AgInC4N4 (space group P-43m)
functional: r2SCAN
theoretical density: 2.067 g/cm^3
mean nearest-neighbour distance: 1.362 angstrom
lattice parameter a: 6.403 angstrom
average nearest-neighbor distance at the 4-coordinate In site: 2.152 angstrom

C5Si3 (space group Pm)
functional: r2SCAN
average nearest-neighbor distance at the 4-coordinate C site: 1.791 angstrom

Mg2GeSiN4 (space group I-4)
functional: r2SCAN+D3(BJ)-ATM
static relative permittivity: 8.5

Hf4Si3GeS4 (space group I-42m), with the lattice vectors of Nb4Si3GeS4
functional: r2SCAN+rVV10
minimum optical phonon frequency ω_min at the Γ point (imaginary modes negative): 109.3 cm⁻¹